Mg2SnZr (space group P4/mmm, tetragonal); r²SCAN; field gradient Vzz (Mg): -1.67 ×10²¹ V/m²; field gradient's asymmetry (Mg): 0.93; quadrupole coupling size (Mg): 8.03 MHz; highest NQR line (Mg): 2.15 MHz; field gradient Vzz (Zr): -2.40 ×10²¹ V/m²; field gradient's asymmetry (Zr): 0.07
InIr5Sc4 (space group P4/mmm, tetragonal); r²SCAN; field gradient Vzz (In): -3.71 ×10²¹ V/m²; field gradient's asymmetry (In): 0.00; quadrupole coupling size (In): 69.3 MHz; highest NQR line (In): 11.5 MHz